Computed values

| Formula | Space group | Case | Functional | Total molybdenum spin population [electrons] | Total oxygen spin population [electrons] | Total titanium spin population [electrons] |
|---|---|---|---|---|---|---|
| rutile TiO2 | P42/mnm | Mo on Ti's site, charge 0, spin 1, about C2h symmetry | HSE06 | 1.51 | 0.27 | 0.22 |